r2SCAN on r2SCAN+rVV10 geometries run on bare TiN(100), Cl atom (in ClGa; bonded to Ga, and to Ti of the surface) of reacted GaCl3 (split into ClGa (on Ti) and 2 × Cl (on Ti)), coverage 0.86 per nm² (remark: other products may be lower) finished: net Bader charge of the chlorine atom in the ground state = -0.70 e, Bader charge of Cl with the core hole (hole charge included) = -0.03 e, screening electrons gained by the adsorbate with the core hole (Bader count, which overstates charge transfer) = 0.36
LC-ωPBE-D3(BJ)/SMD//B3LYP-D4 run on cleavage of the Ge-Ge linkage in the Ge cluster model GeH(GeH3)(OH)-GeH3 by aqueous F⁻ together with NH4⁺, 3 extra explicit H2O, [preassociated etchant] = 1 M, direct route, no adduct (remark: this method missed its lab check; ωB97M-V's barriers for Ge and SiGe are far above those from measured etch rates) finished: maximum Gibbs energy rise from the reactants or any minimum to a later transition state at 25 °C = 135.7 kJ mol⁻¹, lg(k/s⁻¹) per bond from Eyring theory at 25 °C and c(preassociated etchant) = 1 mol/L = -11.0
RPBE//r2SCAN+rVV10 run on clean GaSb(110), etch step (*Sb)2(*SbH)GaBr → the surface without it + GaBr(g) (GaBr leaving; once the site has reacted with 1 HBr), in-plane supercell area: 1.58 nm2 (remark: not checked against measurements; it's only for a move to another site) finished: ΔE_rxn (to adsorbed products) = 0.52 eV
LAK on r2SCAN geometries run on In2O3 in the amorphous phase, O atom (bonded to 4 In at 2.07 to 2.17 Å), pristine, quenched model 5 (remark: such values missed their lab check; a learned potential made the glass) finished: ¹⁷O NMR quadrupolar coupling parameter C_Q = 2.16 MHz
G0W0@ωB97X-D3(BJ)//ωB97X-D3(BJ) run on gaseous RhCp(CO)2, name: dicarbonyl(cyclopentadienyl)rhodium (remark: not checked against measurements) finished: BE of occupied level 13 (levels counted from the highest, degeneracies grouped) = 18.0 eV, BE of occupied level 14 (levels counted from the highest, degeneracies grouped) = 18.4 eV, BE of occupied level 15 (levels counted from the highest, degeneracies grouped) = 18.6 eV, BE of occupied level 16 (levels counted from the highest, degeneracies grouped) = 18.8 eV, BE of occupied level 17 (levels counted from the highest, degeneracies grouped) = 22.9 eV, BE of occupied level 18 (levels counted from the highest, degeneracies grouped) = 27.4 eV
HSE06 on r2SCAN+rVV10 geometries run on zb GaN with 4.17% anion substitution by As, Ga48N46As2 cell at its equilibrium lattice parameters (remark: this method missed its lab check) finished: theoretical energy band gap (counting any defect levels) = 2.47 eV
DFT-PBEsol run on (0001) surface of β-Si3N4 bearing 6.0 NH2 and 6.0 NH per square nanometer, band of the Si-N stretch of NH2 bonded to Si (mixed with the bend of NH bonded to two Si; motion of the slab's own bonds; 2 modes per cell) at the reacting site after the step N-HfCl3* + NH3 → N-HfCl2(NH2)* + HCl (earlier: HfCl4 binds at N-H and loses Cl as HCl), slab model with a cell area of 1.5 nm² (remark: not checked against measurements; the product may have lower forms; rough, from few k-points) finished: sum of the two in-plane components of the infrared intensity per cell = 270 km/mol
r2SCAN with half a core hole run on amorphous oxide of Ga and Zn in the atomic ratio 2:1, O atom (neighbours Ga at 1.77 Å (which has 4 O), Ga at 1.85 Å (3 O), Zn at 2.20 Å (5 O); 3.14 Å from the defect) at an O vacancy (charge 0; the missing O was bonded to 2 Ga and 2 Zn; nearest metals Ga at 1.6 Å, Ga at 1.8 Å, Zn at 2.5 Å, Zn at 2.6 Å and Zn at 2.8 Å), 1 eV broadening, energies calibrated against the measured ZnO peak (remark: such values missed their lab check; a learned potential made the glass) finished: O K-edge absorption threshold (taken at a cross-section of 0.25 Mb) = 531.84 eV, O K-edge absorption centroid position in the 528–548 eV window = 539.25 eV, O K-edge XANES peak energy (peak 1 of 3) = 533.7 eV, O K-edge photoabsorption peak location (no. 2 of 3) = 535.8 eV, energy position of peak 3 of 3 in the O K-edge absorption spectrum = 539.1 eV